Simulation summary

1. Sc2TiWN5H (P1, No. 1), (2-10) slab: r2SCAN γ_surf 1.12 J m-2
2. Rb2HgCd2Te4 (I222), (031) surface: r2SCAN+rVV10 (remark: perhaps lowered by a distortion) γ_surf 0.31 J m-2